DFT results

| Formula | System | Functional | Remark | Result |
|---|---|---|---|---|
| In-Zn-O in the amorphous phase (In:Zn at. ratio 2:1) | O atom (bonded to 2 In and 1 Zn; 3.68 Å from the defect) at an O vacancy (charge +2; the missing O was bonded to 1 In and 3 Zn; nearest metals Zn at 1.9 Å, Zn at 2.3 Å, Zn at 2.4 Å, In at 2.5 Å and In at 3.3 Å) | r2SCAN | such values missed their lab check; a learned potential made the glass | C_Q(¹⁷O) 4.44 MHz; η (EFG) 0.68 |
| α-cristobalite SiO2(101) surface with 4.9 single silanol groups per nm² | band of the rock of NH2 bonded to N (mixed with the bend of NH bonded to Mo and N; one mode per cell) at the reacting site after the step O-MoCl4* + N2H4 → O-MoCl3(NHNH2)* + HCl (earlier: MoCl5 binds at O-H and loses Cl as HCl), 1.6 nm² per periodic cell | rev-vdW-DF2 | such values missed their lab check in r2SCAN+rVV10; the product may have lower forms | harm. freq. 1187 1/cm |
| β-Si3N4(0001) with 6.0 NH2 and 6.0 NH per nm² | band of the C-C stretch of C bonded to three C and Ru (mixed with the antisymmetric deformation of CH3 bonded to C; one mode per cell) at the reacting site after the step Ru(dmbd)(CO)3 → Ru(dmbd)(CO)2* + CO (dmbd = 2,3-dimethylbutadiene), 1.5 nm² cell | rev-vdW-DF2 | such values missed their lab check in r2SCAN+rVV10; the product may have lower forms | harm. freq. 1475 1/cm |
| SiH(CH3)2(OH) + H2O → SiH(CH3)(OH)2 + CH4 (gas-phase protonolysis) | - | transition-state theory with Eckart tunneling on PBE0-D3(BJ)//ωB97X-D3(BJ) | the same calculation in ωB97M-V missed its lab check on rates | log10(k∞/cm³ molecule⁻¹ s⁻¹) at 100 °C -35.9; log10(k∞/cm³ molecule⁻¹ s⁻¹) at 200 °C -31.5; log10(k∞/cm³ molecule⁻¹ s⁻¹) at 300 °C -28.6; log10(k∞/cm³ molecule⁻¹ s⁻¹) at 400 °C -26.5 |